Simulation summary

We ran MS2 on Hg substituting for Al (site 1 of 2) in Al4Zr2C5 (R-3m) (25% Hg) and found that its D(E) averaged from about 0.4 eV below to about 0.4 eV above EF is 0.192 states/eV per atom. We ran r2SCAN meta-GGA on PtPd3Al3Si (R3) and found that its D(E) averaged from about 0.4 eV below to about 0.4 eV above EF is 0.250 states/eV per atom. When CuIn2Sn2 (C2/c) is calculated with rev-vdW-DF2, the D(E) averaged from about 0.4 eV below to about 0.4 eV above EF is 0.424 states/eV per atom. We ran DFT (PBEsol) on a substitutional tantalum impurity at the hafnium site in HfZr4N4 (I4/m) (1 in 4) and found that its D(E) averaged from about 0.4 eV below to about 0.4 eV above EF is 0.385 states/eV per atom.